DFT results

Ti2Mo2Rh (space group I4/mmm), (110) surface, 6.6 Å film; DFT-HSE06; WF 4.51 eV
ZnSr4(101) surface (space group I4/m, tetragonal), 3.7 Å thin film; BEEF-vdW; WF 2.72 eV